Q: What does r²SCAN on HSE06 geometries give for the nitrogen–nitrogen complex (NO–NO) in bixbyite indium oxide (No. 206) (charge +2, spin 1, about C2 symmetry, nucleus: In with 6 O at 2.12 to 2.23 Å, 4.83 Å from the atom with the most spin, mean of 2 alike) (remark: the sign means little, as η is near 1)?
A: The ¹¹⁵In nuclear quadrupole coupling constant is -100 MHz.